First-principles data

compound & space group & case & method & result \\
\hline
K2Cu2ThS4 & C2/m & (001) surface & RPBE & adsorption energy of O by RPBE 1.68 eV; adsorption energy of CO by RPBE -0.13 eV; adsorption energy of O less that of CO by RPBE 1.81 eV \\
Pr2Cu2Sn3 & Cmcm & face: (0 1 1) & r2SCAN+rVV10, with faces that a learned potential relaxed and DFT didn't & formation energy of a 5 nm particle, from slabs that a learned potential relaxed and DFT didn't -0.407 eV per atom \\
cubic AgCu4Tb & F-43m, No. 216 & - & r²SCAN & formation energy -0.24 eV/atom \\
orthorhombic La2SiO4Se & Pbcm, No. 57 & - & DD-r2SCANH with spin-orbit coupling & excess of the least direct gap over the band gap by DD-r2SCANH 0.09 eV \\
hexagonal Sn3Rh2 & P63/mmc, No. 194 & (10-10)-oriented surface & r²SCAN & surface energy 1.02 J/m2 \\
trigonal SrGeTeO6 & P312, No. 149 & - & r²SCAN & magnetic moment 0.00 μB/atom \\
Ag8MnGa7O16 & C2/m & - & r²SCAN & shear modulus 46 GPa; Young's modulus 125 GPa \\
tetragonal MoBe15O16 & I-42m, No. 121 & - & r²SCAN & largest atomic moment 1.90 μB; magnetisation 0.00 T; lead of parallel spins over the best other order -1.7 meV per magnetic atom \\
trigonal BiGeTe3 & P-31m, No. 162 & - & HSE06 & computed least direct gap 0.83 eV; computed band gap with spin-orbit coupling 0.15 eV \\
triclinic RhSc7La8O24 & P-1, No. 2 & (02-3)-oriented surface & r²SCAN & surface energy 1.30 J/m2 \\
tetragonal ZnBeGe2As4 & I-42m, No. 121 & - & HSE06 & computed least direct gap 0.72 eV; computed band gap with spin-orbit coupling 0.35 eV; density 5.11 g/cm³; energy above competing phases 17 meV/atom \\
WSiO5 & C2/c & - & r²SCAN & bulk modulus 84 GPa \\
Fe2Pt & I4/mmm & - & r²SCAN & largest atomic moment 3.06 μB; magnetisation 1.89 T; size of the spin polarisation at Fermi level 73 %; lead of parallel spins over the best other order 14 meV per magnetic atom \\
tetragonal RhAl8Cd15Ag8O32 & I-4, No. 82 & - & r²SCAN & volume 14.3 Å³/atom \\
KPd2Se3 & P-3m1 & - & HSE06 & computed least direct gap 1.30 eV; computed band gap with spin-orbit coupling 1.14 eV \\
orthorhombic AuTa5 & Cmmm, No. 65 & dilute Rh dopant & r²SCAN & heat of solution of Rh -1.37 eV; heat of solution of Rh at saturation 0.03 eV; change of volume by one atom of Rh -3.3 Å³ \\
triclinic Nb10Sr22O47 & P1, No. 1 & - & r²SCAN & formation energy -3.14 eV/atom \\
Y4Se3S2 & C2/m & (001) surface & PBEsol & surface energy 0.56 J/m2 \\
monoclinic Bi4Ba8O17 & Cm, No. 8 & - & HSE06 & magnetic moment 0.00 μB/atom \\
LuNiGa & Pnma & - & r²SCAN & density 10.01 g/cm³; energy above competing phases -33 meV/atom; cohesive energy 4.61 eV/atom; states at Fermi level 0.55 per eV per atom \\
tetragonal InRu3V2 & P4/mmm, No. 123 & - & r²SCAN & formation energy -0.30 eV/atom \\
orthorhombic CaKI3 & Cmcm, No. 63 & (011)-oriented surface & r²SCAN & surface energy 0.19 J/m2 \\
Zn16Te4Se12Cl & R3m & no spin & r2SCAN+rVV10 & formation energy -0.65 eV/atom \\
tetragonal TiZr3Ca4O12 & I4mm, No. 107 & - & r2SCAN+rVV10 & volume 13.5 Å³/atom \\
orthorhombic TiZnCu2Se4 & Pmn21, No. 31 & - & r²SCAN & shear modulus 19 GPa; Young's modulus 53 GPa \\
Mg3CdTe4 & P-43m & interstitial O & the study of a defect (r2SCAN+rVV10, against HSE06's band edges) & defect's formation energy in mid-gap, under the growth that favours it 2.56 eV; interstitial's formation energy in mid-gap, from its element -1.52 eV \\
tetragonal AlRe2 & I4/mmm, No. 139 & - & r2SCAN+rVV10 & volume 14.1 Å³/atom \\
Fe5SiB2 & I4/mcm & (105) surface & r²SCAN & surface energy 2.51 J/m2 \\
orthorhombic MoTi3C3 & Cmcm, No. 63 & N at an interstitial site (N_i) & r²SCAN & volume that one added N atom takes up 1.4 Å³; change of the cell's net moment with one N atom added 0.00 μB \\
zeta-Fe2N-type W2C & - & He at an interstitial site (He_i) & r²SCAN & binding energy of one added He atom -4.66 eV; volume that one added He atom takes up 5.4 Å³; change of the cell's net moment with one He atom added 0.00 μB \\
rhombohedral Pd3Co4 & R-3m, No. 166 & - & r²SCAN & surface energy of the lowest termination of the easiest face 1.14 J/m²; work function of the lowest termination of the easiest face 4.64 eV \\
monoclinic Zr7Bi16SiO40 & Cm, No. 8 & - & r2SCANh & magnetic moment 0.00 μB/atom \\